{"formula": "gas-phase reaction Zr(NHEt)(NMe2)3 → ZrH(NMe2)3 + HN=CHMe", "xc": "transition-state theory on r2SCAN-D4//PBE0-D3(BJ)", "remark": "not checked against measurements; the saddle lies below the separated products", "log10 k∞ (s⁻¹) at 200 °C": -5.1, "log10 k∞ (s⁻¹) at 300 °C": -1.9, "log10 k∞ (s⁻¹) at 400 °C": 0.3}
{"formula": "gas-phase reaction Zn(NHtBu)2 → Zn(NH2)(NHtBu) + Me2C=CH2", "xc": "transition-state theory on r2SCAN-D4//PBE0-D3(BJ)", "remark": "not checked against measurements", "log10 k∞ (s⁻¹) at 200 °C": -14.9, "log10 k∞ (s⁻¹) at 300 °C": -9.9, "log10 k∞ (s⁻¹) at 400 °C": -6.4}